Computed values

Ca3AsP in R3c | the RPA on formation and cohesion (on r2SCAN's orbitals) | RPA cohesive energy 3.39 eV/atom
CrAg in P4/nmm | DFT-r2SCAN | maximum atomic magnetic moment μ_max 3.23 Bohr magnetons | saturation magnetization 0.00 T | magnitude of the spin polarisation P at the Fermi energy 0.00 % | E(lowest non-FM order) − E(FM) -619 meV per magnetic atom
trigonal CrPdAl₃ in P3m1 | DFT-r2SCAN | D_calc 4.83 g/cc | energy above the convex hull of competing phases 140 meV atom⁻¹ | total DOS at the Fermi energy 0.23 per eV per atom
triclinic SrAcFeTaO₆ in P1̄ | r2SCAN+U | ΔE for O₂ release 6.77 eV per molecule | first-step weight loss due to O₂ release 2.5 %
InTiF4 in Cmc21 | r2SCAN+U | cell volume per atom 15.9 A^3/atom
orthorhombic MnFe₆In₄AlO₁₈ in Pnnm | r2SCAN+U+rVV10 | E(lowest collinear) − E(noncollinear) 11.8 meV per magnetic atom | non-collinear energy gain ΔE at fixed cell and atomic positions 14.0 meV per magnetic atom | noncoplanar energy gain ΔE vs. the lowest collinear or coplanar spin arrangement 0.0 meV per magnetic atom | energy gain of the lowest magnetic state found (collinear or noncollinear) over the trial's own order 11.8 meV per magnetic atom | angle between the nearest non-collinear spins 127 deg | net magnetisation per magnetic atom with non-collinear spins allowed 0.43 Bohr magnetons
gamma-antimony trioxide | DFT-r2SCAN | magnetic moment 0.00 μ_B/atom
monoclinic Sr₂TiSiO₆ in P2₁ | DFT-r2SCAN | theoretical min. direct gap 2.76 eV
monoclinic BaIn₂BiSb in P2/m | r2SCAN+rVV10 | cell volume per atom 36.0 A^3/atom
BeB2O4 in R-3 | DFT-r2SCAN | magnetic moment 0.00 μ_B/atom
triclinic Zr₂WSe₇ in P1 | r2SCAN+rVV10 | cell volume per atom 24.7 A^3/atom
trigonal AuAl₂TiS₅ in P3m1 | r2SCAN+rVV10 | D_calc 4.42 g/cc | energy above the convex hull of competing phases 101 meV atom⁻¹ | atomization energy per atom 4.62 eV/atom | total DOS at the Fermi energy 0.30 per eV per atom
hexagonal HfBeSi in P6₃/mmc | DFT-r2SCAN | magnetic moment 0.00 μ_B/atom
hexagonal Co₂CuGe₃ in P6₃cm | DFT-r2SCAN | heat of formation 0.01 eV/atom
tetragonal ErCrCoSi₂ in P4/nmm, (111)-oriented surface | DFT-r2SCAN | E_vac − EF 4.30 eV
Sr2CrTiO6 in Cmmm | r2SCAN+U | heat of formation -3.04 eV/atom
tetragonal Mn₂NiAu in I4/mmm, (112)-oriented surface | DFT-r2SCAN | E_vac − EF 4.33 eV
tetragonal potassium metagallate (KGaO₂) in I4̄2d | DFT-r2SCAN | heat of formation -2.04 eV/atom
Y2SbO5 in P-1 | r2SCAN+rVV10 | cell volume per atom 13.5 A^3/atom
monoclinic Ba₆Hf₃TaMoTcO₁₈ in Pm | DFT-r2SCAN | magnetic moment 0.00 μ_B/atom
monoclinic SrBi₂Se₄ in P2₁/m, no spin | DFT-r2SCAN | theoretical bandgap energy 1.12 eV
orthorhombic CsFeO₂ in Ima2 | r2SCAN+U | heat of formation -1.78 eV/atom
cubic K₂ScIO₆ in Fm3̄m | AFQMC on cohesion (against r2SCAN) | AFQMC correction to the cohesive energy -0.01 eV/atom
wurtzite BeO in P63mc | AFQMC on cohesion (against r2SCAN) | AFQMC correction to the cohesive energy -0.11 eV/atom